Computed values

Q: What does HSE06 give for Ge5S2Se2Te(010) (space group Cm, no. 8) (5.9 Å thick layer)?
A: The valence band maximum below the vacuum level is 4.9 eV.

Q: What does N12 give for SrGeF6(001) (space group Fm-3m, no. 225) (12.6 Å thick layer)?
A: The valence band maximum below the vacuum level is 8.9 eV.

Q: What does MS-PBEl give for Ga5As3Sb2(100) (space group I-4m2, no. 119) (4.1 Å thick layer)?
A: The valence band maximum below the vacuum level is 4.8 eV.

Q: What does PBEsol give for WMoAl2N4(11-20) (space group P3m1, no. 156) (6.0 Å thick layer)?
A: The valence band maximum below the vacuum level is 4.1 eV.